| Crystal | Case | Method | Remark | Result |
|---|---|---|---|---|
| hydroxylated monoclinic HfO2(-111), with 2.3 terminal OH and 2.3 bridging OH per nm² | surface Hf atom (bonded to 6 O, and to O of the adsorbate; 1.6 Å below the adsorbate-free surface's top heavy atom; one of 2 alike) beside the adsorbed product of the step O-Hf(OMe)3* + H2O → O-Hf(OH)(OMe)2* + MeOH (earlier: Hf(OMe)4 monomer binds at O-H and loses OMe as MeOH), coverage 0.76 per nm² | HSE06 ΔSCF on r2SCAN+rVV10 geometries | its lab check passed, but had no case like this; the product may have lower forms; less sure for a transition metal in a compound | Hf 4f7/2 binding energy shift relative to the substrate peak 0.18 eV |
| α-cristobalite SiO₂(101) with 4.9 Q³ silanols/nm² | Hf atom (in Cl3H2HfO2Y; bonded to O and 3 Cl) of the adsorbed product of the step Y-O-H* + HfCl4 → Y-O-HfCl3* + HCl (earlier: YCp3 binds at O-H and loses Cp as CpH, then H2O replaces the grafted group's Cp with OH, releasing CpH (twice)), adsorbed at an areal density of 0.61/nm² | PBEsol ΔSCF on r2SCAN+rVV10 geometries | not checked against measurements; one OH had gained or lost an atom beforehand, which the equation doesn't show; the product may have lower forms; less sure for a transition metal in a compound | shift in Hf 4f7/2 core ionisation energy relative to hafnium attached to 4 Cl in HfCl₄ gas -1.40 eV |